Ga2Al3BAs6 (Cm) (+1.2% biaxial strain in the (010) plane) was studied in DFT (r2SCAN), where its lattice constant a equals 20.56 angstrom, its unit cell dimension b equals 3.884 angstrom, its c-axis lattice parameter equals 6.883 angstrom, its density equals 4.355 g/cm^3, its mean distance to the closest neighbouring atom equals 2.345 angstrom and its minimum distance from As to its nearest neighbors equals 2.139 angstrom.